Q: What does B3LYP-D4/C-PCM give for the intermediate in the aqueous oxidation of the Ge-Si bond of Ge(SiH3)(OH)F-SiH3 (a cluster model of SiGe) by peracetic acid (3 further explicit waters, etchant at 1 mol/L, multistep oxidation; at this point: with the bond whole)?
A: The Ge-Si distance (bond to the leaving group) is 2.791 Å.